Ga$_{3}$InAl$_{2}$Sb$_{6}$(010) surface in Cm, No. 8, 13.1 Å thin film / HSE03 / computed band gap: 1.0 eV
ZrHfCN(11$\bar{2}$0) surface in R3m, No. 160, 4.9 Å thin film / vdW-DF / work function: 3.0 eV